[DFT-r2SCAN] trigonal Te (P3121, trigonal), (0001)-oriented surface, film thickness 6.0 Å: ionisation energy = 5.85 eV; vs experiment: Te (P3121): ionisation energy 4.9 eV (photoemission threshold)